Calculations on the recoil ejection of Ti from the surface of bare TiN(111), ending in Ti (kick along the outward normal to the Ti atom, which has 3 Ti-N bonds to the surface and is outermost, 0.93 nm² cell at 0 K, one trajectory after a recoil of 7.34 eV) with r2SCAN molecular dynamics yield a force pulling the Ti back (at 9.78 fs) of 3.33 eV/Å, a force pulling the Ti back (at 21.21 fs) of 1.93 eV/Å, a force pulling the Ti back (at 34.05 fs) of 0.90 eV/Å, a force pulling the Ti back (at 45.49 fs) of 1.25 eV/Å, a force pulling the Ti back (at 60.27 fs) of 1.48 eV/Å and a force pulling the Ti back (at 73.88 fs) of 1.37 eV/Å.